DFT results

trigonal GeSSe (P3m1), 2D sheet, 1L
functional: PET-OMat-S+D3(BJ) (machine-learned potential)
cleaving energy: 0.3 J/m²

SnGeSSe (Pm)
functional: rev-vdW-DF2
a-axis length: 4.425 angstrom
b-axis lattice constant: 3.935 angstrom
c: 11.07 angstrom

trigonal intermetallic PdNiIn3 (P3m1)
functional: DFT-PBE
mean density of states in a window of roughly ±0.2 eV centred on EF: 0.304 states/eV per atom

LaOs2Si2 (I4/mmm)
functional: DFT (r2SCAN)
atomic volume: 18 Å^3/atom

PdSe (P63/mmc)
functional: PET-MAD-S 1.6 (machine-learned potential)
heat of formation: -0.3 eV per atom

LuNiZnIn (F-43m), (110) surface, 6.9 Å film
functional: DFT-PBEsol
E_vac − EF: 4.0 eV

Ge2SSe (Pmn21), I substituting for S, 1 in 8
functional: rev-vdW-DF2
remark: doubtful: it includes the strain energy of another functional's geometry
ΔE_sub: 0.9 eV

hexagonal intermetallic ZnAg3 (P63/mmc), neutral interstitial O atom, 24-atom cell, Ag-rich growth conditions
functional: DFT (r2SCAN)
formation enthalpy: -0.7 eV

orthorhombic intermetallic W5Mo (Cmmm), substitutional Ta impurity at the W site (site 2 of 3), x_Ta = 5%
functional: DFT-PBE
a-axis length: 3.184 angstrom
b-axis lattice constant: 4.505 angstrom
c: 13.53 angstrom
mean dopant-site bond length (CN = 8): 2.772 angstrom
atomic volume change ΔΩ/Ω0: 0.418 %

L1₁-ordered PtCu
functional: SevenNet-0 (machine-learned potential)
heat of formation: -0.2 eV per atom

orthorhombic CoNi3Si8 (cobalt nickel silicide) (Pmmm)
functional: DFT (LDA)
mean density of states in a window of roughly ±0.4 eV centred on EF: 0.211 states/eV per atom

KO4Cl, (001) film, about 7 Å thick, with S for the outermost O
functional: HSE06@PBE
VBM depth below vacuum: 6.9 eV

ZrS2 (zirconium sulfide), substitutional Bi impurity at the S site in a sheet, 1 out of 24
functional: DFT-PBEsol
a-axis length: 3.627 angstrom
geometric thickness (center to center of the outermost atoms): 3.557 angstrom
mean dopant-site bond length (CN = 3): 3.097 angstrom
per-atom area change ΔA/A0: -0.297 %

NbSe2 (P63/mmc), sheet, 1 layer
functional: vdW-DF-C09
mean density of states in a window of roughly ±0.2 eV centred on EF: 0.908 states/eV per atom

monoclinic ScInN2 (scandium indium nitride) (P2/m)
functional: DFT-PBEsol
bulk modulus B0: 195 GPa

rhombohedral Ca2SeTe(11-20) surface (R-3m), 6.5 Å thick film
functional: hybrid DFT (HSE06)
VBM depth below vacuum: 4.5 eV